DFT results

Mg6NiO8 (magnesium nickel oxide) in Fm-3m, No. 225, point defect Al_Ni
functional: r2SCAN, against HSE06's band edges
acceptor level above the VBM: 1.25 eV
deepest defect level measured from the nearest band edge: 1.25 eV
defect luminescence band maximum: 1.00 eV
defect capture barrier E_b (classical): 0.27 eV

CdI2-type SiS2 in P-3m1, interstitial N
functional: r2SCAN+rVV10, against HSE06's band edges
acceptor level above the VBM: 1.31 eV
deepest defect level measured from the nearest band edge: 0.91 eV

olivine-type Mg2GeS4, point defect In_Ge
functional: r2SCAN, against HSE06's band edges
acceptor level above the VBM: 0.71 eV
deepest defect level measured from the nearest band edge: 0.71 eV

ordered Sn0.2Ge0.8Te0.8Se0.2 in R3m, No. 160, point defect Sb_Se
functional: a hydrogen-like model (on r2SCAN's band mass)
remark: a hydrogen-like estimate
acceptor level above the VBM: 0.00 eV
deepest defect level measured from the nearest band edge: 0.00 eV

Ag2CdSiTeS3 in Cm, No. 8, point defect Ga_Si
functional: a hydrogen-like model (on r2SCAN's band mass)
remark: a hydrogen-like estimate
acceptor level above the VBM: 0.11 eV
deepest defect level measured from the nearest band edge: 0.11 eV

orthorhombic zinc tin nitride in Pna2_1, No. 33, point defect Na_Zn
functional: r2SCAN, against HSE06's band edges
acceptor level above the VBM: 0.18 eV
deepest defect level measured from the nearest band edge: 0.18 eV

ordered Cd0.875Zn0.125Te in F-43m, No. 216, point defect Li_Zn
functional: a hydrogen-like model (on r2SCAN+rVV10's band mass)
remark: a hydrogen-like estimate
acceptor level above the VBM: 0.08 eV
deepest defect level measured from the nearest band edge: 0.08 eV

Cu2GeO3 in Cc, No. 9, point defect Ga_Ge
functional: r2SCAN, against HSE06's band edges
acceptor level above the VBM: 0.20 eV
deepest defect level measured from the nearest band edge: 0.20 eV

gallium arsenide, point defect Pd_Ga
functional: r2SCAN, against HSE06's band edges
acceptor level above the VBM: 0.67 eV
deepest defect level measured from the nearest band edge: 0.67 eV

AgCuHgSiSe4 in I-4, B on Si's site
functional: a hydrogen-like model (on r2SCAN's band mass)
remark: a hydrogen-like estimate
acceptor level above the VBM: 0.04 eV
deepest defect level measured from the nearest band edge: 0.04 eV

ordered Mg0.4Cd0.6Se in I-4m2, No. 119, point defect Na_Mg
functional: r2SCAN+rVV10, against HSE06's band edges
acceptor level above the VBM: 0.53 eV
deepest defect level measured from the nearest band edge: 0.53 eV

Pb2SbI in R-3m, interstitial N
functional: a hydrogen-like model (on r2SCAN+rVV10's band mass)
remark: a hydrogen-like estimate
acceptor level above the VBM: 0.00 eV
deepest defect level measured from the nearest band edge: 0.00 eV